{"formula": "Na2WF7", "sg": "C2/c", "xc": "r2SCAN+U", "b-axis electron effective mass [mₑ]": 22}
{"formula": "La2MgO4", "sg": "I4/mmm", "xc": "r2SCAN", "effective mass of conduction electrons within the a–b plane [mₑ]": 0.52, "conduction-band effective mass along c [mₑ]": 0.77}
{"formula": "CsEu(BH4)3", "sg": "P21212", "xc": "r2SCAN", "conduction-band effective mass along c [mₑ]": 0.47, "electron m* (∥ a) [mₑ]": 1.0, "b-axis electron effective mass [mₑ]": 1.9}
{"formula": "hexagonal perovskite RbNiCl₃", "xc": "r2SCAN+U", "effective mass of conduction electrons within the a–b plane [mₑ]": 8.7, "conduction-band effective mass along c [mₑ]": 31}
{"formula": "rubidium lead hafnium oxide (Rb₂PbHf₃O₈)", "sg": "R3m, rhombohedral", "xc": "r2SCAN", "effective mass of conduction electrons within the a–b plane [mₑ]": 0.98, "conduction-band effective mass along c [mₑ]": 1.4}
{"formula": "SrMoSiO₅", "sg": "C2/c, monoclinic", "xc": "r2SCAN+U", "conduction-band effective mass along c [mₑ]": 0.90, "conduction-band effective mass along the bc-plane normal [mₑ]": 14}
{"formula": "C12H14N2O", "sg": "P-1", "xc": "r2SCAN+rVV10", "effective electron mass at 4° to the a direction [mₑ]": 1.3, "electron effective mass at 8° from the c axis [mₑ]": 16, "electron effective mass m* parallel to the reciprocal axis b* [mₑ]": 49}
{"formula": "C₃H₁₅Cl₃MnNO₃P", "sg": "P2₁, monoclinic", "xc": "r2SCAN+rVV10", "effective electron mass at 4° to the a* axis [mₑ]": 4.5, "electron effective mass at 4° from the c axis [mₑ]": 5.5, "b-axis electron effective mass [mₑ]": 6.7}
{"formula": "GePN3", "sg": "P21", "xc": "r2SCAN", "b-axis electron effective mass [mₑ]": 0.44, "effective electron mass at 2° to the a* axis [mₑ]": 0.56, "electron effective mass at 2° from the c axis [mₑ]": 0.71}
{"formula": "RhSeF", "sg": "P3m1, trigonal", "xc": "r2SCAN+rVV10", "effective mass of conduction electrons within the a–b plane [mₑ]": 1.1, "conduction-band effective mass along c [mₑ]": 1.3}
{"formula": "Sr2AgF8", "sg": "Immm", "xc": "r2SCAN", "b-axis electron effective mass [mₑ]": 1.8}
{"formula": "gallium rhodium oxide (GaRhO₃)", "sg": "R-3, rhombohedral", "xc": "r2SCAN", "effective mass of conduction electrons within the a–b plane [mₑ]": 1.0, "conduction-band effective mass along c [mₑ]": 0.82}
{"formula": "rubidium silver neptunium telluride (Rb₂Ag₂NpTe₄)", "sg": "C2/m, monoclinic", "xc": "r2SCAN+rVV10", "effective electron mass at 7° to the a direction [mₑ]": 2.1, "b-axis electron effective mass [mₑ]": 4.0, "electron effective mass m_e* at 7° from the (001) normal [mₑ]": 9.6}
{"formula": "WTeSe", "sg": "P-6m2", "xc": "r2SCAN+rVV10", "effective mass of conduction electrons within the a–b plane [mₑ]": 0.31}
{"formula": "FeSeO4", "sg": "Pmn21", "xc": "r2SCAN+U", "b-axis electron effective mass [mₑ]": 0.44, "conduction-band effective mass along c [mₑ]": 0.45, "electron m* (∥ a) [mₑ]": 0.54}
{"formula": "Lu₂PoO₂", "sg": "I4/mmm, tetragonal", "xc": "r2SCAN", "effective mass of conduction electrons within the a–b plane [mₑ]": 0.68}